{"compound": "orthorhombic CsPbBr3", "space_group": "Pnma", "system": "(010) surface, ending in half a plane of Pb over Br, from the bulk band edges", "method": "r2SCAN+rVV10", "conduction band minimum below the vacuum level [eV]": 2.76}
{"compound": "ZrCaGeO5", "space_group": "P-1", "system": "(10-2) facet, outermost layer O, subsurface O and O, from the bulk band edges", "method": "r2SCAN meta-GGA", "conduction band minimum below the vacuum level [eV]": 3.57}